First-principles data

1. cubic AcAlO3 (Pm-3m): TASK calculated band gap 5.75 eV
2. monoclinic Ba2B2O5 (P2_1/c): r2SCAN meta-GGA energy of formation -2.97 eV per atom
3. TlFeO3 (Pnma): UppASD on a fit to orders in HSE06 Néel temperature that the spin dynamics takes 593 K, frequency of the highest magnons at 300 K 13.2 THz, width of the highest magnons' line at 300 K 1.4 THz
4. monoclinic Al(SeH)Se (Pm): r2SCAN meta-GGA shear modulus 8 GPa, Young's modulus 20 GPa
5. hexagonal ZrNiGa (P-62c): r2SCAN meta-GGA bulk modulus 153 GPa
6. LiMgH3 (R3c): r2SCAN meta-GGA net moment 0.00 μB per atom
7. CaAl2O(BO3)2 (R-3c): diffusion Monte Carlo on cohesion (with LDA's fixed nodes, against r²SCAN) correction by diffusion Monte Carlo to the cohesive energy -0.06 eV per atom
8. orthorhombic Hf2VC3 (Immm): r2SCAN meta-GGA energy of formation -0.78 eV per atom
9. rhombohedral Bi6NbO12 (R-3): r²SCAN, harmonic lowest optical phonon at Γ (negative if imaginary) by r2SCAN 67 cm⁻¹, highest phonon at Γ without the LO shift by r2SCAN 743 cm⁻¹, lowest phonon among the waves that double the cell (negative if imaginary) by r2SCAN -27 cm⁻¹, most imaginary phonon (negative, or 0 if there is none) by r2SCAN -27 cm⁻¹, top of the phonon spectrum by r2SCAN 743 cm⁻¹
10. švenekite (CaH4As2O8): r2SCAN meta-GGA calculated least direct gap 4.90 eV
11. hexagonal NdVGe3 (P6_3/mmc): r2SCAN meta-GGA bulk modulus 94 GPa
12. orthorhombic LaTh3N4(201) surface (Cmmm): r²SCAN+rVV10 work function 2.42 eV
13. Zr3TiO (Pm-3m): r2SCAN meta-GGA density 6.25 g/cm³, energy above competing phases 77 meV/atom, cohesive energy 6.08 eV/atom, states at Fermi level 0.80 per eV per atom
14. half-Heusler LiMgSb (F-43m): r2SCAN meta-GGA density 3.48 g/cm³, energy above competing phases -85 meV/atom, cohesive energy 2.65 eV/atom
15. L21 Fe2VAl: r2SCAN meta-GGA energy of formation -0.26 eV per atom
16. α-AgSbS2(102) surface (C2/c): r²SCAN+rVV10 surface energy 0.43 J/m²